orthorhombic Y<sub>2</sub>Ni<sub>2</sub>Ga (space group Immm, no. 71) was studied in DFT (r2SCAN), where its ΔH<sub>f</sub> equals -0.6 eV atom⁻¹.
Within TM, hexagonal In<sub>2</sub>Sn (space group P6<sub>3</sub>/mmc, no. 194) is found to have a calculated band-gap energy of 0.0 eV.
rhombohedral Sr<sub>2</sub>CuZn (space group R3m, no. 160) (+3.6% strain applied along the [11-20] axis) was studied in PET-MAD-S 1.6 (machine-learned potential), where its lowest zone-center optical phonon frequency (negative if imaginary) equals 70.33 cm^-1.
rhombohedral Ga<sub>3</sub>AlO<sub>6</sub> (space group R-3, no. 148) was studied in hybrid DFT (HSE06), where its ΔH<sub>f</sub> equals -2.2 eV atom⁻¹.
Within MACE-MPA-0 (machine-learned potential), cubic ScAgZnAl (space group F-43m, no. 216) is found to have a ΔH<sub>f</sub> of -0.3 eV atom⁻¹.
orthorhombic Hf<sub>2</sub>TiZr<sub>6</sub>Ag<sub>3</sub> (space group Cmmm, no. 65) was studied in DFT (r2SCAN), where its a equals 4.454 angstrom, its cell parameter along the b axis equals 13.38 angstrom, its c-axis length equals 8.439 angstrom, its density equals 8.424 g/cm^3, its average distance from each atom to its closest neighbor equals 3.045 angstrom and its shortest center-to-vertex distance in the Ti coordination polyhedron equals 3.088 angstrom.
Within DFT (PBEsol), orthorhombic Ba<sub>2</sub>Zn<sub>3</sub>Sn (space group Pmm2, no. 25) is found to have a volume of 29 A^3/atom.
orthorhombic LaGa<sub>2</sub>Al<sub>4</sub> (space group Cmmm, no. 65) was studied in DFT (PBEsol), where its lowest zone-center optical phonon frequency (negative if imaginary) equals 94.55 cm^-1.
tetragonal Sc<sub>3</sub>Pd<sub>2</sub>Ni (space group P4/mmm, no. 123) was studied in hybrid DFT (HSE06), where its lowest zone-center optical phonon frequency (negative if imaginary) equals 75.94 cm^-1.
tetragonal Ag<sub>3</sub>CuAl<sub>4</sub> (space group P4/mmm, no. 123) was studied in MACE-MPA-0 (machine-learned potential), where its stiffness matrix element C44 equals 12.25 GPa, its ν (Hill average) equals 0.402, its v<sub>L</sub> (polycrystal) equals 4.150 km/s, its isotropic aggregate V<sub>S</sub> equals 1.677 km/s and its Debye temperature (elastic) equals 224.9 K.
Within GW (G0W0@PBEsol), rhombohedral Na<sub>2</sub>MgC<sub>2</sub>O<sub>6</sub> (space group R-3m, no. 166) is found to have a calculated smallest direct gap of 6.835 eV.
tetragonal HfRuN (space group P4/nmm, no. 129) was studied in DFT (PBEsol), where its bulk modulus B<sub>0</sub> equals 280 GPa.
Within MACE-MPA-0 (machine-learned potential), rhombohedral YInSTe (space group R3m, no. 160) is found to have a volume of 31 A^3/atom.
Within DFT (r2SCAN), monoclinic Cu<sub>2</sub>Ga<sub>2</sub>SeTe<sub>3</sub> (space group C2, no. 5) is found to have a volume of 26 A^3/atom.
Within DFT (r2SCAN), tetragonal BaMnGe (space group P4/nmm, no. 129) ((100) in-plane biaxial strain of -2%) is found to have an average distance from each atom to its closest neighbor of 2.856 angstrom, a shortest center-to-vertex distance in the Ba coordination polyhedron of 3.410 angstrom, a distance from Ba to its farthest first-shell neighbor of 3.660 angstrom and a (100) out-of-plane strain of 0.083 %.
Within r²SCAN+SOC, tetragonal Ba<sub>2</sub>LaAu (space group P4/mmm, no. 123) is found to have a calculated band-gap energy of 0.0 eV.